Simulation summary

We ran PBEsol on cubic Ba2MgIrO6 in #225 (remark: not the ground state) and found that its near-EF spin polarization is 23.12 % and its highest spin moment of any atom is 0.940 μ_B. We ran r2SCAN+rVV10 on a (010) slab of orthorhombic MnPt2Zn8 in #71 (thickness t = 10.5 Å) (remark: not the ground state; doubtful) and found that its near-EF spin polarization is -3.34 %. We ran PBEsol on the (100) surface of YMn2GeSi in I4mm (3.9 Å film) and found that its near-EF spin polarization is -31.86 % and its highest spin moment of any atom is 2.801 μ_B. We ran PBEsol on Ru incorporated on the Cu sublattice in orthorhombic SrCuO2 in #63 (1 of 8 replaced) (remark: doubtful) and found that its near-EF spin polarization is -16.77 % and its M_tot per cell is 2.728 μ_B. We ran r2SCAN on a film with its surfaces parallel to the (100) planes of W3MoC4 (~7 Å slab cut parallel to {11-20} of the hexagonal parent structure, with Cr occupying the outermost Mo sites) (remark: doubtful) and found that its near-EF spin polarization is -11.25 % and its highest spin moment of any atom is 1.944 μ_B. When Co incorporated on the Pt sublattice in hexagonal PtAu3 in #187 (1 of 9 replaced) is calculated with LDA, the near-EF spin polarization is -14.85 %, the M_tot per cell is 1.679 μ_B and the highest spin moment of any atom is 1.819 μ_B. When tetragonal CrFe2Al in #123 is calculated with PBEsol (remark: doubtful), the near-EF spin polarization is 6.36 %. When orthorhombic RuPd5Pt3 in #44 is calculated with PBEsol, the near-EF spin polarization is 0.22 %. When Fe incorporated on the Mg sublattice in cubic MgSc3S in #221 (1 of 8 replaced) is calculated with BLYP, the near-EF spin polarization is -2.87 %, the M_tot per cell is 1.369 μ_B and the highest spin moment of any atom is 2.077 μ_B. When the (110) surface of ErTl in Pm-3m (5.3 Å film) is calculated with r2SCAN, the near-EF spin polarization is -67.34 % and the highest spin moment of any atom is 2.827 μ_B. We ran rVV10 on tetragonal Ca2FeO3Br in #129 (remark: not the ground state; doubtful: differences from other cells or methods may come from unequal k-meshes, smearings or other settings) and found that its near-EF spin polarization is -71.92 %. When a neutral Tm vacancy in cubic TmNi4In in #216 (supercell of 24 atoms) is calculated with HSE06, the near-EF spin polarization is -58.67 % and the highest spin moment of any atom is 1.353 μ_B.